We ran r2SCAN+rVV10//rev-vdW-DF2 on Si(CH3)3(OC(CF3)(CHC(CF3)(O))) adsorbed on Ir(111) (remark: the same calculation in rev-vdW-DF2 missed its lab check) and found that its adsorption energy (negative if bound) is -2.81 eV and its formation energy (against CH4(g), SiH4(g), H2O(g), HF(g) and H2(g)) is 7.90 eV.
We ran LAK + Boltzmann transport with a constant mean free path on RbHg2 (Imma) (r2SCAN structure, axes a < b < c) (remark: not checked against measurements) and found that its transverse orbital magnetoresistance Δρ/ρ (averaged over three axes, with field times mean free path at 100 T nm) is 2.1 %, its transverse orbital magnetoresistance Δρ/ρ (averaged over three axes, with field times mean free path at 1000 T nm) is 42 %, its longitudinal orbital magnetoresistance Δρ/ρ (averaged over three axes, with field times mean free path at 100 T nm) is 2.0 % and its longitudinal orbital magnetoresistance Δρ/ρ (averaged over three axes, with field times mean free path at 1000 T nm) is 29 %.
We ran r2SCAN meta-GGA on the Zr_Cu + N_i defect complex in copper (No. 225) (108-site supercell, 4.11 Å apart, sharing 1 host neighbour, N beside 6 Cu) and found that its shortest N-Cu distance is 1.89 Å.
When the band of the rock of SiH2 bonded to Ge and Si (mixed with the rock of SiH3 bonded to Si; one mode per cell) at the reacting site after the step Si2H6(g) → Si2H5* + H* (at two bonded surface atoms (bare Ge and bare Ge)) on (110)-oriented germanium with hydrogen surface termination outside the reaction site (1.4 nm² cell) is calculated with GGA-PBEsol (remark: not checked against measurements; the product may have lower forms; less sure, as it couples to atoms that were held), the infrared intensity (per cell, field normal to the surface) is 0.5 km/mol.
When the point defect Cu_i in corundum (aluminum(III) oxide) (charge +2, spin 1/2, about Ci symmetry, nucleus: Al with 6 O at 1.81 to 1.99 Å and 1 Cu at 2.25 Å, 2.25 Å from the atom with the most spin, mean of 2 alike) is calculated with HSE06 hybrid DFT, the quadrupole coupling eQVzz/h of ²⁷Al is -1.68 MHz, the field-gradient asymmetry η is 0.03, the net spin on the atom (in its Voronoi cell) is -0.003 electrons, the net s spin on the atom (in its PAW sphere) is -0.001 electrons, the net p spin on the atom (in its PAW sphere) is -0.001 electrons and the net d spin on the atom (in its PAW sphere) is -0.001 electrons.
When a free pair of neutral fluorine and sulfur atoms (lowest electronic state found, classical scattering by the repulsive part of the potential, by centre-of-mass energy) is calculated with scalar-relativistic ωB97M-V (remark: not checked against measurements), the momentum-transfer cross section (at 100 eV) is 2.05 Å², the momentum-transfer cross section (at 300 eV) is 1.23 Å², the momentum-transfer cross section (at 1000 eV) is 0.526 Å² and the momentum-transfer cross section (at 3000 eV) is 0.210 Å².
We ran HSE06 (relaxed in HSE06) on H_i defect in amorphous In-Ga-Zn oxide, cation ratio In:Ga:Zn = 2:1:3 (162-atom sample no. 6) (remark: a learned potential made the glass; not checked against measurements; the RPA puts such levels lower in energy) and found that its transition level below conduction band (+1/-1, between each charge's most stable site, counting only the hydride at -1) is -1.15 eV and its transition level below conduction band (+1/-1, between each charge's most stable site) is -0.95 eV.
When a surface Mo atom (bonded to 10 Mo, and to F and B of the adsorbate; 0.1 Å above the adsorbate-free surface's top heavy atom; one of 3 alike) beside intact adsorbed BF3 on bare Mo(110) (coverage 0.89 per nm²) is calculated with RPBE ΔSCF on r2SCAN+rVV10 geometries (remark: its lab check passed, but had no case like this), the core-level Mo 3d5/2 binding energy (from the Fermi level, calibrated to one measured line) is 227.85 eV and the core-level Mo 3d5/2 binding-energy shift (relative to the substrate's own line) is -0.04 eV.
When a free-standing (011) slab of polar orthorhombic (Pca21) ZrO2 with 8 cation layers (polar axis c, 1×2 cell, with 1 × (F⁻ added on the positive face and O replaced by F on the negative face) per 76 Å² cell) is calculated with LDA on r2SCAN+rVV10 geometries (remark: not checked against measurements; it may have no barrier to the lower form; only metastable), the vacuum level at the polarization's positive face minus that at its negative face is 0.18 eV.
We ran DFT-LDA on wurtzite Al0.67Sc0.33N co-doped with Mg on 2.08% of cation sites and O on 2.08% of anion sites (stress-free, one quasi-random Al31Sc16MgN47O cell, uniform polarization reversal through the layered hexagonal structure) and found that its spontaneous polarization (half the charge switched along c) is 106.0 μC/cm².
We ran ωB97M-V/C-PCM//B3LYP-D4 on Si-Cl bond breaking on halogen-etched silicon with H2O as the attacking species (SiH2(SiH3)-Cl cluster, aq.) (3 further explicit waters, in pure water, associative path) (remark: this method missed its lab check; rough, as its top isn't a saddle) and found that its Gibbs energy barrier at 25 °C (largest rise from the reactants or any minimum reached first) is 25.0 kJ/mol and its log10 of the Eyring rate per bond in s⁻¹ (25 °C, in pure water) is 8.4.
When dissociative electron attachment to gas-phase VOBr2 yielding Br⁻ and VOBr is calculated with CCSD(T)//ωB97X-D3(BJ) (remark: not checked against measurements; some of this molecule's thresholds have a large triples correction), the thermochemical threshold energy at 0 K is 0.31 eV.